Calculations on PdNb$_{2}$Ti$_{6}$ in No. 2 with DFT-r2SCAN yield an electrons per atom (filled shells, Ti 3d) of 2.9, a band centre from the Fermi level (filled shells, Ti 3d) of -1.21 eV, an electrons per atom (filled shells, Nb 4d) of 4.6, a band centre from the Fermi level (filled shells, Nb 4d) of -1.58 eV, an electrons per atom (filled shells, Pd 4d) of 9.2 and a band centre from the Fermi level (filled shells, Pd 4d) of -3.93 eV.
With r2SCAN+U, we obtain for Na2SrU2O7 in I4/mmm an electron mass (in the ab plane) of 3.7 m_e.
Calculations on Nd$_{4}$BI$_{3}$Cl$_{2}$ in No. 12 with DFT-HSE06 (remark: 4f levels left out) yield a theoretical band gap of 0.00 eV.
With DFT-HSE06, we obtain for NpLi$_{8}$Se$_{6}$ in No. 148 a theoretical band gap of 2.51 eV.
With r2SCAN+rVV10, we obtain for C$_{16}$H$_{14}$N$_{4}$NiO$_{6}$S$_{4}$ in No. 2 a nearest neighbours (O–H) of 0.99 Å, a nearest neighbours (N–H) of 1.04 Å, a nearest neighbours (C–H) of 1.08 Å, a nearest neighbours (C–O) of 1.23 Å, a nearest neighbours (C–N) of 1.28 Å and a nearest neighbours (C–C) of 1.37 Å.
With r2SCAN+rVV10, we obtain for C$_{14}$H$_{8}$Br$_{2}$S$_{2}$ in No. 15 a band centre from the valence band top (filled shells, Br 4p) of -3.06 eV.
Calculations on Os$_{2}$Tl$_{3}$NaO$_{9}$ in No. 63 with DFT-r2SCAN yield a sizes of spin moments (with spin-orbit coupling, Os) of 0.32 μB.
Calculations on C7H7NO4 in Pna21 with DFT-HSE06 yield a theoretical least direct gap of 3.11 eV and a theoretical band gap with spin-orbit coupling of 3.11 eV.